Simulation summary

## TaH3* → TaH2* + H* on the N-terminated ε-TaN(10-11) surface
rev-vdW-DF2 results
Ta-H separation at the saddle point for the dissociating bond: 2.75 Å
abs(ν_imag) at the TS, rigid slab: 551 1/cm
total net Bader charge of the adsorbed species in the TS geometry: -0.01 e
zero-point energy correction to the forward activation energy: -0.05 eV

## V_O–N complex near the m-HfO2(001)/a-SiO2 interface, located in the monoclinic-phase HfO2, 1.5 Å off interface #1
DFT-HSE06 results
remark: one site in one model
spin-only total magnetic moment of the supercell, charge state +2: 1 μB
length of the shortest bond formed by the N atom, with O, charge state +2: 1.331 Å
q_IAO(N), charge state +2: -0.37 e
maximum Hirshfeld spin moment on a single atom (N), charge state +2: 0.53 μB

## inward diffusion of F at the Si/Ti-terminated C54-TiSi2(131) surface, axes a < b < c, the most weakly bound atom of an adsorbed layer of 5.4 F atoms/nm² (4 per cell), with the others left on the surface, from its most stable site on the surface to that up to 2.15 Å deep
RPBE + harmonic transition-state theory on rescaled rev-vdW-DF2 geometries and vibrations results
remark: not checked against measurements; the saddle leads to a state with a displaced host atom
log₁₀(k/s⁻¹) at 200 °C: -15.6
log₁₀(k/s⁻¹) at 300 °C: -10.7
log₁₀(k/s⁻¹) at 400 °C: -7.3

## a Si vacancy near the interface of Si2N2O on Si(001), 3.5 Å into the Si from interface 2, at a site bonded to 4 Si
DFT-HSE06 results
remark: one site in one model; one charge is only metastable; includes a wider rearrangement of the stack; its rebonding leaves an atom further out short of a bond; this method missed its lab check
unrelaxed charge transition level (+2 → +1, initial-state geometry) with respect to the valence band top of Si: -0.01 eV
reorganization energy in the final charge state, q = +2 → +1: 0.31 eV
ΔQ (+2/+1): 2.5 amu^½ Å

## a-HfO2 surface, F surface density 6.7 nm⁻², ligand transfer F* + SiHCl(CH3)2 → Cl* + SiHF(CH3)2, which hands Cl to a top Hf atom (originally bonded to 5 F and 1 O), 1.19 nm² supercell
ωB97M-V//r2SCAN+rVV10 results
remark: r2SCAN+rVV10 missed its lab check on barriers; a higher saddle may lie on the way; a more strongly bound state lies off this path; one patch of a glass that a learned potential made; the barrier may be largely the molecule's release from another site; the surface is metastable, as it has a lower form
E_a,overall (largest rise from any state to a later one, incl. desorption): 1.07 eV

## a-InGaZnO (In:Ga:Zn = 2:3:1) with one O atom replaced by F, nearest neighbors of the original O atom: Ga (1.86 Å), Zn (2.05 Å), In (2.10 Å), In (2.30 Å)
DFT-r2SCAN results
remark: a learned potential made the glass; not checked against measurements; one site in one model
Fermi level, counted upwards from the conduction band minimum, at which the ion takes two electrons and parts into a neutral O vacancy and a distant ion (charge +1): 0.61 eV

## Co interstitial in a-TiSi2O6, averaged over the lowest-energy site in each cell
PBEsol on r2SCAN geometries results
remark: not checked against measurements; a learned potential made the glass; charge or spin leaves the guest in some cells
transition level ε(+1/+2) measured from the VBM: 1.95 eV

## clean (110) surface of molybdenum, band of the rock of CH3 bonded to C (mixed with the bend of CH bonded to two C and N; the 4th highest in wavenumber of 8 such; 2 modes per cell) at the reacting site after the step SiH3(NiPr2) → SiH3* + NiPr2*, 1.1 nm² surface cell
r2SCAN+rVV10 results
remark: not checked against measurements; the product may have lower forms
per-cell infrared absorption intensity for light polarized normal to the surface: 0.3 km/mol